First-principles data

r2SCAN predicts that the (110) surface of TiV2Ru (space group F-43m) (6.4 Å film) has a ⟨dNN⟩ of 2.541 Å, a film thickness t from the outermost nuclear positions of 4.369 Å and a shortest nearest-neighbor distance of 2.488 Å. HSE06+D3(BJ) predicts that NbTe₂Se (space group Pm, no. 6) has an average DOS within approximately ±0.4 eV of the Fermi level of 0.309 states/eV per atom. PBEsol predicts that a (001) film of ZrTiSn (about 8 Å thick (on the ordered crystal's own axes), with Si for the outermost Sn) has a vacuum work function of 3.58 eV. WC predicts that the (101) surface of Rb₂TeCl₆ (space group I4/m, no. 87) (11.8 Å film) has a calculated lowest direct band-gap energy E_dir of 2.916 eV. PBEsol predicts that the (10-10) surface of ScMnGe (space group P-62m) (22.6 Å film) has an average DOS within approximately ±0.2 eV of the Fermi level of 0.627 states/eV per atom, a near-EF spin polarization of -15.09 % and a largest single-site spin moment (m_max) of 2.778 μ_B. HISS gives URu₂Si₂ (space group I4/mmm, no. 139) (remark: not the ground state) an average DOS within approximately ±0.2 eV of the Fermi level of 0.304 states/eV per atom, a near-EF spin polarization of 3.02 % and a largest single-site spin moment (m_max) of 1.980 μ_B. Measurements on it find an ordered moment of 0.03 μB (for U, approximate saturation moment). HISS gives the (112̄0) surface of Al₄NP₃ (space group R3m, no. 160) (9.2 Å film) an E_vac − E_CBM of 4.17 eV. HSE06 predicts that the (11-20) surface of TaCrAlC (space group P-6m2) (7.4 Å film) has a calculated band gap Eg of 0.00 eV. PBEsol predicts that nickel on the iridium site (site 2 of 2) in TiCrIr₆ (space group P6̄m2, no. 187) (1 in 18) has an average DOS within approximately ±0.4 eV of the Fermi level of 0.632 states/eV per atom. r2SCAN+rVV10 predicts that Pt substituting for Ti in ZrTiSe4 (space group P2/m) (1 in 4) has a substitution energy of 3.19 eV. optB88-vdW gives BaCaZnP₂ (space group Cmc2₁, no. 36) a calculated lowest direct band-gap energy E_dir of 0.830 eV. HSE06 predicts that Bi₂YInO₆ (space group Pc, no. 7) has a median energy of optical transitions of 7.623 eV. PET-OMAD-S (machine-learned potential) predicts that GaAlAsSb (space group Pmm2, no. 25) has a volume of 25.6 Å^3/atom. r2SCAN+rVV10 predicts that a neutral H vacancy (site 4 of 4) in ZnN2H4Te (space group P21) (32-atom cell) has a M_tot per cell of 1 μ_B. r2SCAN gives O substituting for N (site 2 of 2) in Ta2WCN2 (space group P1) (1 in 12) an average DOS within approximately ±0.4 eV of the Fermi level of 0.187 states/eV per atom. r2SCAN gives Sc₆GeTe₄S (space group C2/m, no. 12) a volume of 23.6 Å^3/atom.